{"formula": "amorphous InGaZnO4 cooled from the melt at 270 K/ps", "case": "O atom (bonded to 3 In and 1 Ga; 3.91 Å from the defect) at interstitial H (charge +1; as a hydroxyl; nearest metals In at 2.6 Å, In at 2.7 Å, In at 2.8 Å, Ga at 2.8 Å and Zn at 2.9 Å)", "xc": "HSE06 on r2SCAN geometries", "remark": "such values missed their lab check; a learned potential made the glass; includes a lasting rearrangement of the glass", "C_Q(¹⁷O) [MHz]": -1.84}
{"formula": "gaseous Ge(NCO)4⁺", "case": "doublet, cation of: tetrakis(isocyanato)germane", "xc": "ωB97X-D3(BJ)", "Hirshfeld charge on Ge [e]": 0.74, "least positive Hirshfeld charge on one isocyanato ligand [e]": -0.05, "most positive Hirshfeld charge on one isocyanato ligand [e]": 0.18, "Hirshfeld spin population on the Ge atom": 0.01, "lowest Hirshfeld spin population on one isocyanato ligand": 0.00, "highest Hirshfeld spin population on one isocyanato ligand": 0.50}
{"formula": "AlN with an amorphous structure", "case": "reaction Al-N + HBr → Al-Br + H-N of one molecule with one Al-N bond, at one 1.86 Å bond picked for a low transition state, with the attacked Al bonded to 4 N, and the leaving N to 4 Al at angles of 86°, 107° and 162° to the bond, before the molecule comes", "xc": "r2SCAN+rVV10", "remark": "a learned potential made the glass", "net atomic charge on the attacked Al (Bader) [e]": 2.39, "AIM charge on the departing nitrogen atom [e]": -2.41}
{"formula": "reaction H2O* + O* → 2 OH* on Ni-terminated δ-Ni2Si(100) (axes b < a < c)", "xc": "harmonic transition-state theory on optB88-vdW//rev-vdW-DF2", "remark": "the same calculation in rev-vdW-DF2 missed its lab check on barriers", "log10 of the forward reaction rate per site in s⁻¹ at unit coverages and 200 °C": 9.0, "log10 of the forward reaction rate per site in s⁻¹ at unit coverages and 300 °C": 9.3, "log10 of the forward reaction rate per site in s⁻¹ at unit coverages and 400 °C": 9.6, "log10 of the site-normalized backward rate constant in s⁻¹ at unit coverages, 300 °C": 7.3}
{"formula": "glassy Ga2O3", "case": "O atom (bonded to 3 Ga at 1.87 to 1.91 Å) (the higher in coupling of 2 such), pristine, quenched model 4", "xc": "r²SCAN", "remark": "such values missed their lab check; a learned potential made the glass", "C_Q(¹⁷O) [MHz]": 5.91, "EFG asymmetry parameter η": 0.28}
{"formula": "the reaction Rh(acac)(CO)2* → Rh(acac)(CO)* + CO* on Rh(111) precovered with 10.2 Si per nm²", "case": "1.57 nm² cell, acac: acetylacetonate", "xc": "rev-vdW-DF2", "r(Rh···C) of the scissile bond in the transition structure [Å]": 3.89, "abs(ν_imag) at the TS, rigid slab [1/cm]": 135, "q_Bader(ads) at the TS [e]": -1.82, "zero-point energy correction to the forward activation energy [eV]": -0.05}
{"formula": "Ru(0001) surface covered by disordered RuO2 with 3.8 OH/nm² (Ru native-oxide model)", "case": "reaction SiMe3(NMe2) → C5H14NSi* + H* (by C-H scission; SiMe3(NMe2) = (dimethylamino)trimethylsilane), surface cell area 1.57 nm²", "xc": "RPBE//r2SCAN+rVV10", "remark": "r2SCAN+rVV10 missed its lab check on barriers; includes a change of the surface's moments; includes a rearrangement of the surface; its electronic state is in doubt; one patch of a glass that a learned potential made", "ΔE‡ (from the adsorbed state) [eV]": 0.64}
{"formula": "gaseous Ru(EtCp)", "case": "name: (ethylcyclopentadienyl)ruthenium", "xc": "CCSD(T)//ωB97X-D3(BJ)", "remark": "not checked against measurements; a ground state's spin is unsure", "adiabatic electron affinity (EA_a) [eV]": 0.65, "first VDE of the corresponding monoanion [eV]": 0.63}
{"formula": "tetragonal (P42/nmc) HfO2 with Nd on 6.25% of the cation sites and compensating vacancies on 1.56% of the O sites", "case": "stress-free, one quasi-random Hf30Nd2O63 cell", "xc": "r2SCAN+rVV10", "remark": "this method missed its lab check; the tetragonal cell is distorted, and is tetragonal only on average", "⟨ε^S⟩, static relative permittivity": 37.5, "ε_min^S (static, smallest principal value)": 23.7, "intermediate principal clamped static permittivity ε^S": 32.3, "largest principal low-frequency dielectric constant, clamped (fixed strain)": 56.3}
{"formula": "solid Al(C11H13N2O)(Me)2 (C11H13N2O has SMILES CC([O-])=CC(C)=NCc1ccccn1)", "case": "molecular solid crystallizing in Pnma with 4 formula units in the primitive cell", "xc": "r2SCAN-D4//rev-vdW-DF2", "remark": "the same calculation in rev-vdW-DF2 missed its lab check on differences between like compounds", "sublimation energy at 0 K without ZPE [kJ mol⁻¹]": 113.4, "sublimation enthalpy at 298 K, estimated as the static lattice energy magnitude minus 2RT [kJ mol⁻¹]": 108.4, "static sublimation energy (D4 dispersion term only) [kJ mol⁻¹]": 68.2}
{"formula": "(0001) face of 4H-SiC with a single hydrogen atom on every outermost silicon", "case": "bis(cyclopentadienyl)ruthenium adsorbed, surface cell area 0.98 nm²", "xc": "transition-state theory on optB88-vdW//r2SCAN+rVV10", "remark": "not checked against measurements; on the hexagonally stacked one of this polytype's two terraces", "base-10 logarithm of the rate constant for desorption of the intact molecule in s⁻¹ at 150 °C": 11.1, "base-10 logarithm of the rate constant for desorption of the intact molecule in s⁻¹ at 250 °C": 12.1, "base-10 logarithm of the rate constant for desorption of the intact molecule in s⁻¹ at 350 °C": 12.7, "base-10 logarithm of the rate constant for desorption of the intact molecule in s⁻¹ at 450 °C": 13.1}
{"formula": "gas-phase ion-pair formation e⁻ + Nb(NtBu)Br → Nb(NtBu)⁺ + Br⁻ + e⁻", "xc": "PBE0-D3(BJ)//ωB97X-D3(BJ)", "remark": "not checked against measurements", "0 K thermochemical threshold energy [eV]": 7.25}
{"formula": "hydroxylated α-Al2O3(0001), with 15.3 bridging OH per nm²", "case": "C atom (in a molecule with no bond to the surface; bonded to O and 2 C; one of 2 alike) of intact adsorbed hexafluoroacetylacetone (enol), coverage 0.73 per nm²", "xc": "r2SCAN on r2SCAN+rVV10 geometries", "remark": "at best metastable, as a reacted form is lower", "CLS_max − CLS_min for C 1s over like atoms (initial state) [eV]": 0.07}
{"formula": "amorphous indium gallium zinc oxide with an atomic ratio of In:Ga:Zn = 5:1:6", "case": "O atom (bonded to 1 Ga and 2 Zn; to 1 In, 1 Ga and 2 Zn without the defect; 3.75 Å from the defect) at an O vacancy holding one H (charge -1; as H on metal; the missing O was bonded to 2 In and 2 Zn; nearest metals Zn at 2.0 Å, Zn at 2.1 Å, In at 2.1 Å, In at 2.3 Å and In at 3.7 Å)", "xc": "HSE06 on r2SCAN geometries", "remark": "such values missed their lab check; a learned potential made the glass; metals trap two of the electrons, and in HSE06 such forms are almost never as stable as charge +1; includes a lasting rearrangement of the glass", "C_Q(¹⁷O) [MHz]": 4.38}
{"formula": "wurtzite GaN", "sg": "P63mc", "case": "vacancy of Ga next to a vacancy of N, charge +3, spin 3/2, about Cs symmetry, nucleus: Ga with 4 N at 1.94 to 1.95 Å, 3.51 Å from the atom with the most spin, mean of 2 alike", "xc": "PBEsol on HSE06 geometries", "remark": "a state with opposed spins is lower; the ground state is unsure; the sign means little, as η is near 1", "⁶⁹Ga quadrupolar coupling constant C_Q [MHz]": 1.76}
{"formula": "HfO2 in the polar orthorhombic Pca2_1 structure doped with Sn at 3.12% of cation sites and containing uncompensated O vacancies at 3.12% of O sites", "case": "zero stress, single Hf31SnO62 SQS cell, homogeneous polarization switching with polar and spacer layers interchanged", "xc": "GGA-PBEsol", "remark": "not checked against measurements", "E_reversed − E_initial (dopants fixed in place) [meV per formula unit]": 22.8, "half the switched polarization along c [μC/cm²]": 50.4}